DFT results

r²SCAN+rVV10 predicts that orthorhombic K<sub>6</sub>SeTe<sub>2</sub> (#71) has an electron effective mass m* of 0.33 m_e.

r²SCAN + spin-orbit coupling gives triclinic C<sub>11</sub>H<sub>12</sub>OS<sub>2</sub> (#2) a spin splitting ΔE<sub>VB</sub> of 0.00 meV, a VB spin-splitting coefficient α of 0.00 eV Å, a magnitude of the conduction-band spin splitting of 0.00 meV and a spin-splitting coefficient α for conduction electrons of 0.00 eV Å.

r2SCAN meta-GGA predicts that monoclinic AgGaO<sub>7</sub>P<sub>2</sub> (#14) has a conduction-band effective mass at 8° from [101] of 0.48 m_e, an effective electron mass m*<sub>e</sub> (∥ [10−1]) of 0.52 m_e and an electron effective mass m<sub>e</sub>* along the b direction of 0.52 m_e.

HSE06 hybrid DFT gives monoclinic K<sub>3</sub>NaO<sub>6</sub>Pu<sub>2</sub> (#12) a theoretical band gap of 2.69 eV.

r2SCAN meta-GGA predicts that tetragonal O<sub>4</sub>RhTa (#109) has a stiffness matrix element C<sub>11</sub> of 518 GPa, a stiffness matrix element C<sub>12</sub> of 31.7 GPa, a stiffness matrix element C<sub>13</sub> of 190 GPa, a stiffness matrix element C<sub>33</sub> of 385 GPa, a stiffness matrix element C<sub>44</sub> of 98.0 GPa and a stiffness matrix element C<sub>66</sub> of 31.9 GPa.

r2SCAN meta-GGA gives tetragonal GdPt<sub>2</sub>Si<sub>2</sub> (#129) an imaginary part of the interband dielectric function at 3 eV of 9.3 and an imaginary part of the interband dielectric function at 5 eV of 8.8.

r²SCAN+U predicts that trigonal NaCeVF₆ (P3̄1c) has a total magnetic moment per atom of 0.00 μB per atom.

r²SCAN+rVV10 gives orthorhombic Ag<sub>2</sub>Bi<sub>2</sub>Ca (#63) a DOS at E<sub>F</sub> with SOC of 0.37 per eV per atom.

r²SCAN+rVV10 predicts that trigonal Cs<sub>3</sub>I<sub>9</sub>Sn<sub>2</sub> (#164) has an ε<sub>1</sub> at 633 nm of 3.6 and an optical dielectric constant (imaginary part, 633 nm) of 1.3.

r²SCAN shifted to the HSE06 gap predicts that trigonal H<sub>8</sub>Li<sub>2</sub>NiSr (#164) has a theoretical blueshift of the absorption onset from the bandgap of 1.68 eV, a direct absorption edge (α = 10 μm⁻¹) of 4.01 eV, an α<sub>dir</sub>(589 nm) of 0.00 per μm and a theoretical maximum power conversion efficiency of a 0.5 μm thick solar cell from direct absorption of 1.5 %.

r2SCAN meta-GGA gives tetragonal P<sub>2</sub>SSc<sub>4</sub>Se (#119) a g(E<sub>F</sub>) of 0.37 per eV per atom.

r2SCAN meta-GGA predicts that La2IrAgIn (P21/m) has an average atomic basin volume of lanthanum from Bader analysis of 24.5 Å^3, an average atomic basin volume of iridium from Bader analysis of 26.7 Å^3, an average atomic basin volume of silver from Bader analysis of 30.9 Å^3 and an average atomic basin volume of indium from Bader analysis of 25.5 Å^3.

r2SCAN meta-GGA gives Ti2WRh9 (P4/mmm) (remark: metallic, and in good metals electrons carry most of the heat) a K/μ of 1.70, a longitudinal acoustic velocity of 6.34 km s⁻¹, a transverse elastic wave velocity v<sub>t</sub> of 3.64 km s⁻¹, a mean sound speed of 4.05 km s⁻¹, a Debye characteristic temperature of 500 K and a minimal lattice thermal conductivity (k<sub>min</sub>) of 1.3 W/m-K.

r²SCAN+rVV10 gives La5AsTe5 (C2/m) a DOS at E<sub>F</sub> with SOC of 0.39 per eV per atom.

r2SCAN meta-GGA predicts that Mg4Pd2Zn (P4/mmm) (remark: metallic, and in good metals electrons carry most of the heat) has a K/μ of 2.63, a longitudinal acoustic velocity of 4.69 km s⁻¹, a transverse elastic wave velocity v<sub>t</sub> of 2.35 km s⁻¹, a mean sound speed of 2.64 km s⁻¹, a Debye characteristic temperature of 299 K and a minimal lattice thermal conductivity (k<sub>min</sub>) of 0.76 W/m-K.

r²SCAN+rVV10 predicts that triclinic Cl<sub>8</sub>CsInPb<sub>2</sub> (#2) has an electric field gradient V<sub>zz</sub> at Cs of -4.36 ×10²¹ V/m², a cesium electric field gradient (EFG) asymmetry parameter of 0.84, a Cs quadrupolar coupling magnitude of 0.361 MHz, a Cs NQR frequency ν<sub>NQR</sub> (highest line) of 0.072 MHz, an electric field gradient V<sub>zz</sub> at Pb of -16.8 ×10²¹ V/m² and a lead electric field gradient (EFG) asymmetry parameter of 0.65.

r²SCAN+rVV10 predicts that triclinic F<sub>8</sub>In<sub>2</sub>Ta (#2) has an optical reflectivity R at 450 nm of 10 %, an optical reflectivity R at 550 nm of 6 %, an optical reflectivity R at 633 nm of 5 % and an optical reflectivity R at 650 nm of 4 %.

r2SCAN meta-GGA gives trigonal BaF<sub>6</sub>HgLi (#149) an electric field gradient V<sub>zz</sub> at Li of -0.05 ×10²¹ V/m², a lithium electric field gradient (EFG) asymmetry parameter of 0.00, a Li quadrupolar coupling magnitude of 0.048 MHz, a Li NQR frequency ν<sub>NQR</sub> (highest line) of 0.024 MHz, an electric field gradient V<sub>zz</sub> at Ba of -5.47 ×10²¹ V/m² and a barium electric field gradient (EFG) asymmetry parameter of 0.00.

r²SCAN+rVV10 predicts that triclinic Br<sub>10</sub>CuSc<sub>6</sub> (#2) has a Cu-3d N(E<sub>F</sub>) per eV per Cu atom of 0.39, a Sc-3d N(E<sub>F</sub>) per eV per Sc atom of 1.01 and a Br-4p N(E<sub>F</sub>) per eV per Br atom of 0.026.

r2SCAN meta-GGA predicts that tetragonal AlPd<sub>12</sub>Y<sub>3</sub> (#123) has a theoretical band gap of 0.00 eV.

r²SCAN+rVV10 gives K3CeHo2S6 (C2/m) (remark: 4f levels left out) an energy above the hull (EAH) of 6 meV atom⁻¹, a ρ<sub>calc</sub> of 4.14 g/cm^3 and a net magnetic moment excluding Ho 4f moments of 1 μB per formula unit.

r2SCAN meta-GGA predicts that cubic Ba<sub>2</sub>CaO<sub>6</sub>Rh (#225) has a density-of-states mass of conduction electrons of 1.1 m_e, a N<sub>c</sub> at 300 K of 3.1e+19 cm^-3, an energy separation to the next conduction band of the same spin of 0.45 eV, a valence-band hole effective mass of 2.4 m_e, a m*<sub>DOS</sub>,h of 4.0 m_e and a N<sub>v</sub> at 300 K of 2e+20 cm^-3.

r2SCAN meta-GGA predicts that orthorhombic BTiW (#63) has a stiffness matrix element C<sub>11</sub> of 424 GPa, a stiffness matrix element C<sub>12</sub> of 163 GPa, a stiffness matrix element C<sub>13</sub> of 123 GPa, a stiffness matrix element C<sub>22</sub> of 493 GPa, a stiffness matrix element C<sub>23</sub> of 127 GPa and a stiffness matrix element C<sub>33</sub> of 523 GPa.

r²SCAN+rVV10 gives Ba3Ge2P4 (C2/c) a minimum Ge–P interatomic distance of 2.31 angstrom and a minimum Ba–P interatomic distance of 3.20 angstrom.

r2SCAN meta-GGA gives tetragonal CuTaZr (#129) a cell volume per atom of 17.5 Å^3/atom.

r²SCAN+U gives rhombohedral Br<sub>8</sub>Pu<sub>3</sub>Tl (#166) a spin polarisation of the current of 100 %.

r²SCAN+U gives trigonal F<sub>6</sub>KMoV (#149) a VB1–VB2 splitting in the spin channel of the VBM of 0.00 eV and an energy distance to the opposite-spin VBM of 1.98 eV.

r²SCAN+rVV10 predicts that monoclinic C<sub>18</sub>H<sub>16</sub>N<sub>6</sub> (#14) has an energy above the hull (EAH) of 214 meV atom⁻¹, a cohesive energy E<sub>c</sub> of 5.11 eV/atom and a ρ<sub>calc</sub> of 1.40 g/cm^3.

r²SCAN+rVV10 gives monoclinic Ge<sub>2</sub>S<sub>2</sub>Te (#9) a B<sub>0</sub> of 7 GPa.

r2SCAN meta-GGA gives trigonal GaGeHSr (#156) a K/μ of 1.22, a longitudinal acoustic velocity of 4.73 km s⁻¹, a transverse elastic wave velocity v<sub>t</sub> of 2.96 km s⁻¹, a mean sound speed of 3.26 km s⁻¹, a Debye characteristic temperature of 362 K and a minimal lattice thermal conductivity (k<sub>min</sub>) of 0.83 W/m-K.

r2SCAN meta-GGA gives Pt2FeAl (Pmmm) a (ρλ)_max (worst transport axis) of 62.0 ×10⁻¹⁶ Ω m².

r2SCAN meta-GGA predicts that hexagonal AlH<sub>6</sub>KMn (#187) has an energy above the hull (EAH) of 32 meV atom⁻¹, a cohesive energy E<sub>c</sub> of 2.57 eV/atom and a ρ<sub>calc</sub> of 2.27 g/cm^3.